{"compound": "rhombohedral Zr2S3Te", "space_group": "R-3m", "method": "PBEsol", "formation enthalpy [eV/atom]": -1.39}
{"compound": "orthorhombic Fe5Co2 intermetallic", "space_group": "Fmmm", "method": "MACE-MPA-0 (machine-learned potential)", "lowest zone-centre optic mode frequency (negative when imaginary) [cm^-1]": 63.64}
{"compound": "Sn2S3Se", "space_group": "Imm2", "system": "-1.2% uniaxial strain along [100]", "method": "GLLB-SC", "electron effective mass [m0]": 0.41}
{"compound": "trigonal copper gallium aluminum oxide (Cu2GaAlO4)", "space_group": "P-3m1", "method": "PBEsol", "K0 [GPa]": 174}
{"compound": "orthorhombic GeSn8C", "space_group": "Imm2", "method": "PBEsol", "volume per atom [Å³/atom]": 29.7}
{"compound": "CdHgS2", "space_group": "P3m1", "system": "P3m1 order with 50% unlike pairs", "method": "PBE", "remark": "doubtful: it includes the strain energy of another functional's geometry", "total energy minus that of the P3m1 configuration in which 33% of pairs are unlike [meV per atom]": 0.518}
{"compound": "tetragonal titanium tantalum carbide (TiTaC2)", "space_group": "P4/mmm", "method": "PBEsol", "volumetric mass density [g/cm³]": 10.00, "nearest-neighbor distance averaged over all atoms [angstrom]": 2.183}
{"compound": "rhombohedral Al8BC5", "space_group": "R-3m", "system": "-1.6% strain applied along the [0001] axis", "method": "PBEsol", "remark": "doubtful", "average DOS within approximately ±0.4 eV of the Fermi level [states/eV per atom]": 0.188}
{"compound": "trigonal SiGe", "space_group": "P3m1", "system": "+2% strain applied along the [0001] axis", "method": "GFN1-xTB (tight binding)", "lowest zone-centre optic mode frequency (negative when imaginary) [cm^-1]": 56.87}
{"compound": "rhombohedral NbMoCSi", "space_group": "R3m", "system": "-2.4% (11-20) biaxial strain", "method": "r2SCAN", "average DOS within approximately ±0.2 eV of the Fermi level [states/eV per atom]": 0.737, "mean Fermi speed [10⁵ m/s]": 3.838, "strain energy per atom [meV per atom]": 12.60, "avg. in-plane stress (+ = tension) [GPa]": -6.517}
{"compound": "tetragonal hafnium zirconium carbide (HfZrC2)", "space_group": "P4/mmm", "system": "+1% strain applied along the [001] axis", "method": "SevenNet-0 (machine-learned potential)", "volume per atom [Å³/atom]": 13.0}
{"compound": "orthorhombic MnSnBi intermetallic", "space_group": "Fmmm", "system": "-0.75% (010) biaxial strain", "method": "PBE", "lattice constant a [angstrom]": 5.577, "length of lattice vector b [angstrom]": 9.858, "cell length c [angstrom]": 9.803, "volumetric mass density [g/cm³]": 9.432, "nearest-neighbor distance averaged over all atoms [angstrom]": 2.896, "minimum first-shell distance around Mn [angstrom]": 2.788}